DFT results

formula; symmetry; case; method; remark; result
amorphous InGaZnO4 (cooled at 270 K/ps); -; "O atom (bonded to 2 Ga and 1 Zn; 3.53 Å from the defect) at an O vacancy (charge 0; the missing O was bonded to 1 In and 3 Zn; nearest metals In at 1.4 Å, Zn at 1.7 Å, Zn at 2.1 Å, Zn at 2.4 Å and Ga at 3.7 Å)"; LAK on r²SCAN geometries; "such values missed their lab check; a learned potential made the glass"; quadrupole coupling C_Q of ¹⁷O 5.23 MHz
the gas-phase dissociative electron attachment e⁻ + AuMe2 → AuMe + CH3⁻; -; -; PBE0-D3(BJ)//ωB97X-D3(BJ); not checked against measurements; thermochemical threshold energy at 0 K 1.20 eV
a single Ru adatom on Ta(110) with Sn in a quarter of its top layer; -; -; r²SCAN+rVV10; the added element's arrangement is assumed; energy change on exchange with a surface atom -1.100 eV
SiClOC(CH3)(CHC(CH3)(O)) adsorbed on Ni/Si-terminated NiSi(111); -; -; rev-vdW-DF2; -; "net Bader charge on the adsorbate -2.48 e; work function change on adsorption (one adsorbate per 1.16 nm²) -0.03 eV; highest harmonic wavenumber of the adsorbate 3059 cm-1"
amorphous Al2O3 with 7.2 F per nm², with adsorbed H2; -; associative (non-dissociative) adsorption at 0.90 nm⁻²; r²SCAN+rVV10; "not checked against measurements; one small patch, and a learned potential made the glass; the surface is metastable, as it has a lower form"; adsorption energy (negative if bound) -0.19 eV
bare cubic TaN(100), distorted; -; "C atom (bonded to 3 H and C; one of 2 alike) of intact adsorbed iPrOH, coverage 0.65 per nm²"; r²SCAN ΔSCF on r²SCAN+rVV10 geometries; "not checked against measurements; the thin slab distorts; the surface is metastable, as it has a lower form; the slab is probably too thin, so it may be 0.4 eV off; the hole is probably overscreened in this small cell"; "core-level C 1s binding-energy shift (relative to C bonded to 3 H and C in gaseous iPrOH, after adding the adsorbate-free surface's work function) -1.10 eV; final-state (screening) part of the C 1s shift (relative to C bonded to 3 H and C in gaseous iPrOH, after adding the adsorbate-free surface's work function) -1.87 eV"
bare monoclinic WO3(001); -; ordered monolayer of the phosphonic acid C4H11O3P (R-PO(OH)2 → RPO3H* + H*, R = butyl, H* on a surface anion), 3.69 molecules per nm², 2 per cell; r²SCAN+rVV10 on rev-vdW-DF2 geometries; "not checked against measurements; protons moved, so the layer isn't quite the equation's product"; reaction energy per molecule (from the uncoated surface and the gas, negative if favourable) -2.33 eV
a-InGaZnO (In:Ga:Zn = 10:1:1); -; "In atom (with a share of the trapped electrons; neighbours O at 2.15, 2.21, 2.24, 2.27 and 2.42 Å; nearest metal In at 3.20 Å; 1.81 Å from the defect) at an O vacancy (charge 0; the missing O was bonded to 3 In; nearest metals In at 1.8 Å, In at 1.8 Å, In at 3.0 Å, In at 3.2 Å and In at 3.5 Å)"; DFT (r2SCAN); "not checked against measurements; a learned potential made the glass; with the core hole its sign may differ"; "initial-state In 1s binding-energy shift (relative to its element's mean in the defect-free film) 0.39 eV; initial-state In 1s binding-energy shift (relative to the same atom without the defect) 0.44 eV"
H-terminated Si(001)-(2×1) with rebonded SB steps; -; "reaction SiHCl3(g) + H* → SiHCl2* + HCl(g) (exchange with a surface group; the two bonds swap partners) at a surface Si atom that is rebonded to a step, periodic surface cell, 4.73 nm²"; r²SCAN+rVV10; -; "Si-Si distance at the transition state (a bond that the reaction forms) 2.71 Å; Cl-H distance at the transition state (a bond that the reaction forms) 1.91 Å; Si-Cl distance at the transition state (a bond that the reaction breaks) 2.87 Å; Si-H distance at the transition state (a bond that the reaction breaks) 1.74 Å; lower bound on the transition state's imaginary frequency 522 cm-1"
SiOCH model surface of methylated a-SiO2 (2.8 Si-CH3/nm², 1.4 OH/nm²); -; "reaction O-H* + CoCp2 → O-Co(C5H5)* + CpH (CoCp2 = bis(cyclopentadienyl)cobalt) at a full inhibitor layer of bis(dimethylamino)dimethylsilane (bound by SiMe2(NMe2)2 + H* → SiC4H12N* + C2H7N; 0.7 per nm²), simulation cell cross-section 1.45 nm²"; HSE06-D3(BJ)//r²SCAN+rVV10; "not checked against measurements; from a constrained structure, not a true saddle; one patch of a glass that a learned potential made; the slab may have a lower form"; "transition-state energy (relative to the separated reactants) 1.13 eV; activation barrier (from the adsorbed state) 1.81 eV; shift of the transition-state energy by the inhibitor (inhibited less uninhibited surface, each at its best site) 0.77 eV"
C2H5 adsorbed on Mo(110); -; cell cross-section 1.12 nm^2; RPBE//rev-vdW-DF2; -; "mean formation energy per adsorbate (6.2 per nm², against CH4(g) and H2(g)) 1.79 eV; mean formation energy per adsorbate (8.0 per nm², against CH4(g) and H2(g)) 2.18 eV; mean formation energy per adsorbate (8.9 per nm², against CH4(g) and H2(g)) 2.44 eV"
TaF3⁻ formation by electron attachment to gas-phase TaF3Cl with loss of a neutral chlorine atom; -; -; CCSD(T)//ωB97X-D3(BJ); not checked against measurements; thermochemical threshold energy at 0 K 3.25 eV
symmetric Σ51 (117) [1-10] tilt boundary in fcc aluminum; -; -; DFT-PBEsol; the same calculation in r2SCAN missed its lab check; grain boundary energy 0.502 J/m²
bare Ru(0001); -; "reaction RuCpEt(CO)2 → Ru(C5H5)Et(CO)* + CO* (RuCpEt(CO)2 = dicarbonyl(cyclopentadienyl)(ethyl)ruthenium) at a full inhibitor layer of (dimethylamino)trimethylsilane (bound by SiMe3(NMe2) → SiC5H14N* + ½ H2; 1.9 per nm²), 1.57 nm² cell, gas at 10 Pa"; transition-state theory on rev-vdW-DF2//r²SCAN+rVV10; "not checked against measurements; from a constrained structure, not a true saddle; the inhibitors move aside, over an unknown barrier; the top may be a constrained point on the way into the layer; with estimated vibrations"; "log10 of the net rate per site in s⁻¹, ignoring competing reactions (150 °C) -4.2; log10 of the net rate per site in s⁻¹, ignoring competing reactions (250 °C) -3.8; log10 of the net rate per site in s⁻¹, ignoring competing reactions (350 °C) -3.5"
Al(CH3CH(CH2)CH3)3 adsorbed on Al/Ni-terminated NiAl(110) precovered with 7.3 CO per nm²; -; 1.64 nm² cell; r²SCAN+rVV10//rev-vdW-DF2; "the same calculation in rev-vdW-DF2 missed its lab check on clean surfaces; it may split as it lands"; adsorption energy (negative if bound) -0.80 eV
Al(C2H5)2* + RuF5* → Al(C2H5)2F* + RuF4* on RuAl(100) (Al termination); -; -; RPBE//rev-vdW-DF2; a lower minimum lies just before the saddle; activation barrier from the separately adsorbed reactants 0.38 eV
gaseous silicon difluoride (SiF2); -; "F atom (bonded to Si; one of 2 alike), in the isolated-molecule limit"; PBEsol ΔSCF on r²SCAN+rVV10 geometries; -; "core-level F 1s binding energy (from the vacuum level, calibrated to one measured line) 693.21 eV; core-level F 1s binding-energy shift (relative to F bonded to H in gaseous HF) -1.10 eV"
TiI3 adsorbed on the Al-terminated Al3Ti(110) surface; -; -; r²SCAN+rVV10//rev-vdW-DF2; the same calculation in rev-vdW-DF2 missed its lab check; "adsorption energy (negative if bound) -3.02 eV; formation energy (against Ti(s), HI(g) and H2(g)) -5.84 eV"
wurtzite GaN; -; cobalt incorporated on the gallium sublattice, spin magnetic moments of 4 and 3 μB in charge states 0 and -1, respectively; DD-r²SCAN; -; "transition level above valence band (0/-1) 1.68 eV; transition level below conduction band (0/-1) 2.01 eV"
isolated neutral Kr–Ir atom pair; -; lab energies for Kr on stationary Ir, classical scattering off the repulsive wall of the lowest electronic state found; scalar-relativistic r²SCAN; not checked against measurements; "nuclear stopping cross section (at 144 eV) 301 eV Å²; nuclear stopping cross section (at 431 eV) 591 eV Å²; nuclear stopping cross section (at 1436 eV) 1130 eV Å²; nuclear stopping cross section (at 4308 eV) 1860 eV Å²"
monoclinic HfO2(001) on amorphous SiO2; -; "interstitial Hf (charge 0; 1.1 Å into the amorphous SiO2 from the interface; nearest its centre are Hf at 0.0 Å, O at 2.0 Å and O at 2.0 Å) in a stack"; PBEsol on HSE06 geometries; "atoms' shifts narrowly missed their lab check; one small model of the interface; includes a wider rearrangement of the stack; atoms move off their sites"; "initial-state Si 2p binding-energy shift caused by the defect (one atom 3.7 Å from the defect's centre) -0.48 eV; initial-state O 1s binding-energy shift caused by the defect (one atom 3.7 Å from the defect's centre) -0.07 eV; initial-state O 1s binding-energy shift caused by the defect (one atom 3.8 Å from the defect's centre) 1.28 eV"
wurtzite GaN with Zn on 25% of the cation sites and Mo on 8.33% of the cation sites; -; stress-free, one quasi-random Ga32Zn12Mo4N48 cell; r²SCAN+rVV10; -; "mean Bader charge of Ga 1.66 e; mean Bader charge of Mo 2.23 e; mean Bader charge of Zn 1.12 e; mean Bader charge of N -1.57 e"
van der Waals stack of two identically oriented BN monolayers in the Ab Bc arrangement; -; biaxially strained by -4%, stacking written from the bottom layer up, anion sites capitalized; r²SCAN+rVV10; "not checked against measurements; the conduction edge is a shallow state that may depend on the vacuum's width"; "conduction band minimum relative to the vacuum above (at Γ) -0.723 eV; share of the conduction band minimum on layer 1 from the bottom 45 %; share of the conduction band minimum on layer 2 from the bottom 55 %"
ordered Hf0.5Zr0.5O2; Pc; oxygen vacancy, ordered phase of the alloy, minimum-energy defect configuration at each q; DD-r²SCAN; "its two charges lie on unlike sites or axes; not checked against measurements"; "transition level above valence band (+2/+1) 4.04 eV; pressure coefficient of the transition level's height above the valence band (+2/+1) -13 meV/GPa; pressure coefficient of the transition level's depth below the conduction band (+2/+1) 26 meV/GPa"
amorphous Si3N4 surface with 4.3 NH2 nm⁻² and 4.3 NH nm⁻²; -; "reaction NMe3 → C3H9N* (in which the surface's N-Si bond parts; NMe3 = trimethylamine), simulation cell cross-section 1.16 nm²"; HSE06-D3(BJ)//r²SCAN+rVV10; "not checked against measurements; its edge-sharing tetrahedra may be unusually reactive; one patch of a glass that a learned potential made; other bonds change too; the slab has a lower form"; reaction energy (from the separated reactants to the adsorbed products) -0.40 eV
O vacancy holding one H in amorphous In-Zn oxide (In:Zn = 1:5); -; -; DFT (r2SCAN); "a learned potential made the glass; not checked against measurements"; "standard deviation over sites of the reaction energy per H of filling the vacancy from H2 gas (charge 0 when empty and +1 when filled, Fermi level at the conduction band minimum) 0.27 eV; standard deviation over sites of the reaction energy per H of filling the vacancy from H2 gas (charge +2 when empty and +1 when filled, Fermi level at the conduction band minimum) 0.42 eV"
SiF3* → SiF2* + F* on the Si-terminated NiSi2(111) surface; -; -; RPBE//rev-vdW-DF2; -; activation barrier from the adsorbed reactant 1.18 eV
CoSi2; Fm-3m; fluorite-type structure, under a constant hydrostatic tension of 2 GPa, in tension along [100], other stresses relaxed, stress and strain counted from the hydrostatic state; DFT (r2SCAN); run without spin, though a magnetic state lies lower at the highest stress; lowest phonon frequency (over a small supercell's wavevectors without the translations, negative if imaginary, at 12.5% tensile strain) 1.43 THz
monoclinic (P21/c) ZrO2 with La on 6.25% of the cation sites, compensating vacancies on 1.56% of the O sites and uncompensated vacancies on 1.56% of the O sites; -; stress-free, one quasi-random Zr30La2O62 cell; r²SCAN+rVV10; not checked against measurements; "shortest edge of the pseudocubic cell 5.139 Å; middle edge of the pseudocubic cell 5.260 Å; longest edge of the pseudocubic cell 5.303 Å"
initially bare Cu(100), after adsorbing 3.9 H per nm²; -; 1.01 nm² cell; rev-vdW-DF2//r²SCAN+rVV10; r2SCAN+rVV10 missed its lab check on level shifts; "work function 4.76 eV; change in work function from the unmodified surface 0.00 eV"
a-In2O3; -; "In atom (bonded to 6 O; 3.30 Å from the defect) at an O vacancy (charge +2; the missing O was bonded to 4 In; nearest metals In at 2.5 Å, In at 2.6 Å, In at 2.6 Å, In at 2.8 Å and In at 3.3 Å)"; LAK on r²SCAN geometries; "such values missed their lab check, which had only other elements; a learned potential made the glass; the sign means little, as η is near 1"; quadrupole coupling C_Q of ¹¹⁵In -154 MHz
fluorinated monoclinic ZrO2(001), with 7.5 bridging F per nm²; -; recoil ejection of F from the surface, single recoil event of 8.43 eV, outermost F knocked outward at 0° to the surface normal, 2 F-Zr bonds to the substrate, 1.07 nm² supercell at 0 K; r²SCAN molecular dynamics; the fragment may still share charge with the slab where its flight was stopped; "kinetic energy of the F along the normal (at 5.94 fs) 7.46 eV; kinetic energy of the F along the normal (at 12.47 fs) 5.78 eV; kinetic energy of the F along the normal (at 18.62 fs) 4.56 eV; kinetic energy of the F along the normal (at 27.01 fs) 3.47 eV; kinetic energy of the F along the normal (at 36.57 fs) 2.72 eV; kinetic energy of the F along the normal (at 45.35 fs) 2.35 eV"